DFT results

With r²SCAN, we obtain for Eu2HF4 [R-3m, #166] a formation enthalpy of -3.48 eV atom⁻¹.